RPBE on rescaled rev-vdW-DF2 geometries gives substitutional Al at a lattice site 2.3 Å below the stepped Mo(321) surface (remark: the same calculation in rev-vdW-DF2 missed its lab check on pure metals) a substitution energy (Al taken from solid Al, Mo returned to solid Mo) of -0.46 eV and a segregation energy (from the like site 4.0 Å deep, negative if this site is favored) of 0.04 eV.
RPBE on rescaled rev-vdW-DF2 geometries predicts that one Mo atom replacing one Al atom 5.4 Å under the Al-terminated (110) face of Al3Ti (remark: the same calculation in rev-vdW-DF2 missed its lab check on pure metals) has a substitution energy (Mo taken from solid Mo, Al returned to solid Al) of 1.20 eV.
RPBE on rescaled rev-vdW-DF2 geometries gives the W_Al defect 4.9 Å beneath the Al/Sc-terminated (111) surface of Al3Sc (remark: the same calculation in rev-vdW-DF2 missed its lab check on pure metals) a substitution energy (W taken from solid W, Al returned to solid Al) of 1.42 eV.
BEEF-vdW on rescaled rev-vdW-DF2 geometries predicts that Ru replacing one Si atom in the outermost atomic layer of the Si-terminated (112) surface of tetragonal WSi2 (ruthenium relaxes away from the ideal site) (remark: the same calculation in rev-vdW-DF2 missed its lab check on pure metals) has a substitution energy (Ru taken from solid Ru, Si returned to solid Si) of 1.09 eV and a segregation energy (from the like site 4.4 Å deep, negative if this site is favored) of -1.29 eV.
RPBE on rescaled rev-vdW-DF2 geometries gives Ge substituting for one Si atom in the top layer of the Ni/Si-terminated NiSi(010) surface (indices refer to a cell with b < a < c) (remark: the same calculation in rev-vdW-DF2 missed its lab check on pure metals) a substitution energy (Ge taken from solid Ge, Si returned to solid Si) of -0.13 eV and a segregation energy (from the like site 5.0 Å deep, negative if this site is favored) of -0.65 eV.
rev-vdW-DF2 predicts that Ga in place of one Pt atom 4.6 Å below the Pt(111) surface (remark: this method missed its lab check on pure metals) has a substitution energy (Ga taken from gaseous GaH3 minus 3/2 H2, Pt returned to solid Pt) of -3.16 eV.
rev-vdW-DF2 predicts that N substituting for one Ru atom at a depth of 4.4 Å in Ru(10-11) (nitrogen relaxes away from the ideal site) (remark: this method missed its lab check on pure metals) has a substitution energy (N taken from gaseous NH3 minus 3/2 H2, Ru returned to solid Ru) of 4.07 eV.
RPBE on rescaled rev-vdW-DF2 geometries predicts that P in place of one Si atom 5.4 Å below the Si-terminated C49-TiSi2(021) surface (axes a < c < b) (remark: the same calculation in rev-vdW-DF2 missed its lab check on pure metals; the real surface would probably be partly covered by its own adatoms) has a substitution energy (P taken from gaseous PH3 minus 3/2 H2, Si returned to solid Si) of -0.10 eV.
BEEF-vdW on rescaled rev-vdW-DF2 geometries predicts that H in place of one Ru atom 1.3 Å below the Al-terminated RuAl(100) surface (H sits at the side of the vacancy, whose formation is included) (remark: the same calculation in rev-vdW-DF2 missed its lab check on pure metals) has a substitution energy (H taken from gaseous ½ H2, Ru returned to solid Ru) of 1.71 eV and a segregation energy (from the like site 4.3 Å deep, negative if this site is favored) of -0.01 eV.
rev-vdW-DF2 gives Ti in place of one Ni atom 3.8 Å below the Ni-terminated δ-Ni2Si(100) surface (axes b < a < c) (remark: this method missed its lab check on pure metals; the clean slab may be magnetic) a substitution energy (Ti taken from solid Ti, Ni returned to ferromagnetic solid Ni) of 0.56 eV.
BEEF-vdW on rescaled rev-vdW-DF2 geometries gives substitutional Al at a top-layer Si site of the Si-terminated NbSi2(10-12) surface (remark: the same calculation in rev-vdW-DF2 missed its lab check on pure metals) a substitution energy (Al taken from solid Al, Si returned to solid Si) of 0.62 eV and a segregation energy (from the like site 4.1 Å deep, negative if this site is favored) of 0.28 eV.
rev-vdW-DF2 gives Br substituting for one Rh atom at a depth of 4.3 Å in Rh(111) (remark: this method missed its lab check on pure metals) a substitution energy (Br taken from gaseous HBr minus ½ H2, Rh returned to solid Rh) of 3.10 eV.
rev-vdW-DF2 gives substitutional Cl at the Rh site 2.3 Å below the Al/Rh-terminated RhAl(110) surface (remark: this method missed its lab check on pure metals; metastable, as the impurity lies over 1 eV lower away from the site) a substitution energy (Cl taken from gaseous HCl minus ½ H2, Rh returned to solid Rh) of 4.22 eV and a segregation energy (from the like site 4.3 Å deep, negative if this site is favored) of -1.03 eV.
BEEF-vdW on rescaled rev-vdW-DF2 geometries gives one indium atom replacing aluminum in the uppermost plane of the aluminum-terminated (001) face of theta-CuAl2 (remark: the same calculation in rev-vdW-DF2 missed its lab check on pure metals) a substitution energy (In taken from gaseous InH3 minus 3/2 H2, Al returned to solid Al) of -2.16 eV and a segregation energy (from the like site 4.7 Å deep, negative if this site is favored) of -0.88 eV.
r2SCAN+rVV10 on rescaled rev-vdW-DF2 geometries gives substitutional F at the Mo site 1.1 Å below the Si-terminated (112) surface of tetragonal MoSi2 (fluorine relaxes away from the ideal site) (remark: the same calculation in rev-vdW-DF2 missed its lab check on pure metals; metastable, as the impurity lies over 1 eV lower away from the site) a substitution energy (F taken from gaseous HF minus ½ H2, Mo returned to solid Mo) of 2.82 eV and a segregation energy (from the like site 5.0 Å deep, negative if this site is favored) of -1.69 eV.
r2SCAN+rVV10 on rescaled rev-vdW-DF2 geometries predicts that Ti substituting for one Ta atom in the first layer of the Ta(110) surface (remark: the same calculation in rev-vdW-DF2 missed its lab check on pure metals) has a substitution energy (Ti taken from solid Ti, Ta returned to solid Ta) of -0.16 eV and a segregation energy (from the like site 4.6 Å deep, negative if this site is favored) of -0.33 eV.
RPBE on rescaled rev-vdW-DF2 geometries predicts that In in place of one Nb atom 2.2 Å below the Nb(110) surface (remark: the same calculation in rev-vdW-DF2 missed its lab check on pure metals) has a substitution energy (In taken from gaseous InH3 minus 3/2 H2, Nb returned to solid Nb) of -1.28 eV and a segregation energy (from the like site 4.6 Å deep, negative if this site is favored) of 0.49 eV.
BEEF-vdW on rescaled rev-vdW-DF2 geometries predicts that one oxygen atom replacing titanium at a lattice site 4.2 Å below the terminating aluminum layer of the gamma-phase TiAl (110) surface (planes indexed using the cell with four atoms, the oxygen atom shifts off its site when relaxed) (remark: the same calculation in rev-vdW-DF2 missed its lab check on pure metals) has a substitution energy (O taken from gaseous H2O minus H2, Ti returned to solid Ti) of 0.40 eV.
r2SCAN+rVV10 on rescaled rev-vdW-DF2 geometries gives Ge in place of one Zr atom 4.6 Å below the Si-terminated ZrSi2(021) surface (axes c < a < b) (remark: the same calculation in rev-vdW-DF2 missed its lab check on pure metals; metastable, as a structure with a displaced host atom lies lower) a substitution energy (Ge taken from solid Ge, Zr returned to solid Zr) of 5.04 eV.
rev-vdW-DF2 gives substitutional W at a top-layer Sc site of the Sc-terminated ScSi(010) surface (axes c < a < b) (remark: this method missed its lab check on pure metals) a substitution energy (W taken from solid W, Sc returned to solid Sc) of 2.54 eV.
rev-vdW-DF2 gives substitutional Sb at the Ir site 2.3 Å below the Al/Ir-terminated IrAl(110) surface (remark: this method missed its lab check on pure metals) a substitution energy (Sb taken from gaseous SbH3 minus 3/2 H2, Ir returned to solid Ir) of 1.90 eV and a segregation energy (from the like site 4.4 Å deep, negative if this site is favored) of -1.33 eV.
BEEF-vdW on rescaled rev-vdW-DF2 geometries gives W in place of one Si atom 1.4 Å below the Si-terminated MnP-type RhSi(011) surface (axes b < a < c) (remark: the same calculation in rev-vdW-DF2 missed its lab check on pure metals; a whole plane shifted sideways, so it may depend on the slab's size) a substitution energy (W taken from solid W, Si returned to solid Si) of 3.27 eV.
BEEF-vdW on rescaled rev-vdW-DF2 geometries predicts that one Cu atom replacing one Si atom 1.9 Å under the Si-terminated (011) face of PtSi (indices refer to a cell with b < a < c) (remark: the same calculation in rev-vdW-DF2 missed its lab check on pure metals) has a substitution energy (Cu taken from solid Cu, Si returned to solid Si) of 0.83 eV and a segregation energy (from the like site 5.1 Å deep, negative if this site is favored) of 0.38 eV.
r2SCAN predicts that W-site Ta in amorphous WN (mean across local environments, one per site) (remark: not checked against measurements; a learned potential made the glass) has a substitution energy (against bulk Ta and bulk W) of -1.54 eV.